DFT results

- As dangling bond (backed by two Ga and one As) with Se in place of the As near the interface of Al2O3 on As-terminated GaAs(001), 1.2 Å into the GaAs from interface 2, the lower As-terminated (001) face of GaAs against Al2O3: HISS (remark: one site in one model; the same calculation in HSE06 missed its lab check) thermodynamic charge-state transition energy (0/-1) from the valence band top of GaAs 1.15 eV, thermodynamic charge-state transition energy (-1/-2) from the valence band top of GaAs 1.23 eV